We ran r2SCAN+rVV10 on v<sub>N</sub>[0] (next to 4 Hf and 2 Zr) in ordered Hf<sub>0.5</sub>Zr<sub>0.5</sub>N (P4/mmm) (+1% biaxial (001) strain, 32-atom supercell, elemental reference states) and found that its energy of formation is 3.5 eV.

When ordered Ga<sub>0.5</sub>Al<sub>0.5</sub>Sb (R3m) is calculated with DFT (LDA), the volume per atom is 28 A^3/atom.

We ran DFT-PBE on BeZn (R-3m) and found that its N(E) within ~0.4 eV of E<sub>F</sub> is 0.183 states/eV per atom.

We ran DFT (LDA) on a sheet of HfSe<sub>6</sub>TaZr (P312) (1L nanosheet) and found that its workfunction is 5.3 eV.

We ran rSCAN on La<sub>3</sub>Nb<sub>2</sub>O<sub>14</sub>Y<sub>3</sub> (C2) (remark: doubtful: it includes the strain energy of another functional's geometry) and found that its mixing enthalpy with respect to Cmcm La<sub>3</sub>NbO<sub>7</sub> and Cmcm Y<sub>3</sub>NbO<sub>7</sub> is 4.664 meV/atom.

We ran HSE06@PBE on a sheet of SnPb3O4 (I4mm) (2 layers) and found that its calculated smallest valence-to-conduction band gap at the same k-point is 2.334 eV.

We ran HSEsol on the (001) surface of scheelite-type NaO4I (I41/a) (11.4 Å film) and found that its VBM depth below vacuum is 9.6 eV.

When Ge<sub>4</sub>HfSi<sub>4</sub>V<sub>3</sub> (C222) is calculated with DFT-PBEsol, the N(E) within ~0.4 eV of E<sub>F</sub> is 0.474 states/eV per atom and the mixing enthalpy with respect to F222 VSiGe and F222 HfSiGe is 34.88 meV/atom.

We ran DFT-PBE on a (10-10) slab of NiPt (R-3m) (3.9 Å thick film) and found that its surface energy σ is 1.9 J/m2.

When ordered HfSnSe<sub>3.5</sub>S<sub>0.5</sub> (Cm) is calculated with PBE+D3(BJ), the volume per atom is 25 A^3/atom.

When v<sub>Ge</sub>[0] (site 2 of 3) in Ge<sub>3</sub>Si<sub>11</sub> (Cm) (56-atom supercell, Ge-rich conditions) is calculated with r2SCAN+rVV10 (remark: doubtful: it includes the strain energy of another functional's geometry), the energy of formation is 3.8 eV.

We ran DFT-PBEsol on a (100) slab of PSnSr (P4/nmm) (4.3 Å thick film) and found that its mean NN distance is 2.588 Å, its film thickness measured between the outermost atomic centers is 2.068 Å and its minimum nearest-neighbour distance is 2.438 Å.

When HfAlN2 (P-3m1) is calculated with DFT-PBE, the calculated electronic band gap is 0.0 eV.

When Ca<sub>2</sub>PtZn (Amm2) is calculated with BLYP, the volume per atom is 26 A^3/atom.

When Si<sub>Ta</sub>[0] (site 3 of 3) in C<sub>2</sub>SiTa (P3m1) (36-atom supercell, referenced to the pure elements) is calculated with DFT-PBE, the energy of formation is 0.4 eV.

When a neutral Co-on-Al antisite in CoAl2O4 (Fd-3m) (28-atom cell) is calculated with AM05, the total magnetic moment per cell is 0.000 Bohr magnetons and the maximum local spin moment is 2.495 Bohr magnetons.